crystal; system; method; remark; solute-induced increase in specific grain boundary resistance [fΩ m²]; specific resistance (resistance × area) [fΩ m²]; ⟨R⟩, average electron reflection probability [%]; Landauer conductance per unit area [×10¹⁵ S/m²]
Ru at the Σ9 (221)[1-10] symmetric tilt grain boundary in fcc Ir; substitutional at Ir site, 1.13 solute atoms/nm²; LAK + Landauer transport; "the same calculation in r2SCAN missed its lab check on pure metals' clean boundaries; may not be converged"; 0.011; 0.685; 56.9; 0.8298
S at the Σ5 (310)[001] symmetric tilt grain boundary in bcc W; interstitial, 3.15 solute atoms per nm²; r2SCAN + Landauer transport; "this method missed its lab check on pure metals' clean boundaries; the solute changed the boundary's structure; the functionals differ widely on the added resistance; may not be converged"; 0.16; 1.29; 52.9; 0.4100